Simulation summary

- monoclinic ZrO2 (space group P21/c), F(i) defect, spin-polarized, total moment 2 μB at charge state +1 and 1 μB at charge state 0, not the lowest-energy structure but a metastable one at charge state +1: HSE06 hybrid DFT (remark: the same atoms are lower as another defect) mass-weighted displacement ΔQ between the charge states (+1/0) 2.44 amu^½ Å, largest displacement of an atom between the charge states (+1/0) 0.14 Å
- o-HfO2 (space group Pca21), Ta(Hf) defect, total spin moment of 1 μB in the -4 charge state and 0 μB in the -5 charge state: HSE06 hybrid DFT (remark: an unsure charge correction) mass-weighted displacement ΔQ between the charge states (-4/-5) 2.55 amu^½ Å, largest displacement of an atom between the charge states (-4/-5) 0.13 Å
- wurtzite GaN (space group P63mc), interstitial Ni, net spin 1 μB at charge +1 and 0 μB at charge 0: HISS mass-weighted displacement ΔQ between the charge states (+1/0) 4.49 amu^½ Å, largest displacement of an atom between the charge states (+1/0) 0.46 Å
- alpha-quartz SiO2 (space group P3221), interstitial O, net spin 1 μB at charge -1 and 0 μB at charge -2, in a metastable form at charge -2: r2SCAN meta-GGA mass-weighted displacement ΔQ between the charge states (-1/-2) 3.96 amu^½ Å, largest displacement of an atom between the charge states (-1/-2) 0.58 Å
- diamond cubic Si (space group Fd-3m), B on Si's site next to In on Si's site, net spin 0 μB at charge 0 and 1 μB at charge -1: DD-r2SCAN (remark: the spin is unsure) mass-weighted displacement ΔQ between the charge states (0/-1) 1.42 amu^½ Å, largest displacement of an atom between the charge states (0/-1) 0.11 Å
- 4H-SiC, Ir(i) defect, total spin moment of 1 μB in the 0 charge state and 0 μB in the -1 charge state: r2SCAN meta-GGA mass-weighted displacement ΔQ between the charge states (0/-1) 2.28 amu^½ Å, largest displacement of an atom between the charge states (0/-1) 0.16 Å
- beta-Si3N4 (space group P63/m), N(i) defect, total spin moment of 0 μB in the +1 charge state and 1 μB in the 0 charge state: DD-r2SCAN mass-weighted displacement ΔQ between the charge states (+1/0) 1.12 amu^½ Å, largest displacement of an atom between the charge states (+1/0) 0.12 Å
- Ge, C(Ge)–V(Ge) center, total spin moment of 1 μB in the -1 charge state and 2 μB in the -2 charge state: HISS (remark: the spin is unsure) mass-weighted displacement ΔQ between the charge states (-1/-2) 3.05 amu^½ Å, largest displacement of an atom between the charge states (-1/-2) 0.14 Å
- bixbyite In2O3 (space group Ia-3), vanadium (V, which isn't a vacancy) on In's site, on the In site with 6 O neighbours at a mean 2.19 Å, net spin 1 μB at charge +1 and 2 μB at charge 0: DD-r2SCAN mass-weighted displacement ΔQ between the charge states (+1/0) 1.91 amu^½ Å, largest displacement of an atom between the charge states (+1/0) 0.22 Å
- interstitial H near SiO2 on Si-strained Si0.5Ge0.5(001), d = 0.4 Å from interface 1 into a-SiO2, bonding: 1 Si (q = +1), 1 Si (q = -1): HSE06 hybrid DFT (remark: one site in one model; includes a wider rearrangement of the stack; this method missed its lab check; includes rebonding) mass-weighted displacement ΔQ between the charge states (+1/-1) 9.0 amu^½ Å
- O vacancy near the interface of SiO2 on Si-strained Si0.75Ge0.25(110), interface 2, depth 5.5 Å into a-SiO2, 2 silicon neighbors: HSE06 hybrid DFT (remark: one site in one model; one charge is only metastable; not converged with the cell's size; this method missed its lab check; includes rebonding) mass-weighted displacement ΔQ between the charge states (+2/0) 15.3 amu^½ Å
- ZnGaInO4 (space group P2/m), Sn(Ga)–H(i) center, cation-ordered structure, total magnetic moment 1 μB for q = +1 and 0 μB for q = 0, metastable configuration at q = +1: DD-r2SCAN (remark: one charge is never the lowest (negative U); the pair isn't bound at some charges) mass-weighted displacement ΔQ between the charge states (+1/0) 3.82 amu^½ Å, largest displacement of an atom between the charge states (+1/0) 0.73 Å
- interstitial H near the interfaces of the HfO2/SiO2 stack on Si(110), 0.1 Å into the amorphous SiO2 from interface 3, the second interface of SiO2 with HfO2, bonded to 1 O at charge +1, bonded to 2 Hf at charge -1: HSE06 hybrid DFT (remark: one site in one model; one charge is only metastable; this method missed its lab check; includes rebonding) mass-weighted displacement ΔQ between the charge states (+1/0) 11.8 amu^½ Å
- α-Al2O3 (space group R-3c), P on O's site, net spin 0 μB at charge +7 and 1 μB at charge +6: HSE06 hybrid DFT (remark: it has rearranged away from the named sites; one charge is never the lowest (negative U); the same atoms are lower as another defect; an unsure charge correction) mass-weighted displacement ΔQ between the charge states (+7/+6) 2.32 amu^½ Å, largest displacement of an atom between the charge states (+7/+6) 0.26 Å
- InP, V(In) defect, total spin moment of 2 μB in the -1 charge state and 1 μB in the -2 charge state: r2SCAN meta-GGA (remark: the same atoms are lower as another defect; the spin is unsure) mass-weighted displacement ΔQ between the charge states (-1/-2) 3.59 amu^½ Å, largest displacement of an atom between the charge states (-1/-2) 0.28 Å